Computed values

When Y2PdZnAl4 [Amm2] is calculated with AM05 (remark: doubtful: it includes the strain energy of another functional's geometry), the E_f is -0.60 eV per atom.
We ran RPA@r2SCAN on KHSe [I4mm] and found that its E_f is -0.77 eV per atom. In the lab, KHSe (R-3m) shows a formation enthalpy of -35.9 kcal/mol (298 K).
When InGa5PSb5 [P3m1] is calculated with r²SCAN, the E_f is -0.20 eV per atom.
We ran RPA@r2SCAN on Ti2NiPd [P4mm] and found that its E_f is -0.39 eV per atom.
When CdIn2SiN4 [I-42m] is calculated with r²SCAN, the E_f is -0.39 eV per atom.
We ran HSE06 on MgSrCu2 [P6_3/mmc] (remark: doubtful: it includes the strain energy of another functional's geometry) and found that its E_f is -0.07 eV per atom.
We ran r2SCAN+SOC on SrPdCu4 [P-6m2] and found that its E_f is -0.20 eV per atom.
When TaFe4Pd [F-43m] is calculated with r²SCAN, the E_f is -0.08 eV per atom.
When ScRhCuSi2 [I-4m2] is calculated with BEEF-vdW, the E_f is -0.68 eV per atom.
We ran mBEEF on AlTi [Cmme] (remark: doubtful: it includes the strain energy of another functional's geometry) and found that its E_f is -0.19 eV per atom. Measurements on AlTi (P4/mmm) find a formation enthalpy of -75 kJ/mol.
When Cs2SrZn2S4 [C2/m] is calculated with optB88-vdW, the E_f is -1.45 eV per atom.
We ran PET-MAD-S 1.6 (machine-learned potential) on In3GaP2As2 [Amm2] and found that its E_f is -0.38 eV per atom.
We ran r2SCAN+D3(BJ) on SiSSe [P2_1/c] and found that its E_f is -0.67 eV per atom.
When ScNbRuFe [F-43m] is calculated with MACE-MPA-0 (machine-learned potential), the E_f is -0.30 eV per atom.
We ran LDA on LiTaPtZn [F-43m] and found that its E_f is -0.45 eV per atom.
When Zr2AuB2 [Cmmm] is calculated with GGA-PBEsol, the E_f is -0.82 eV per atom.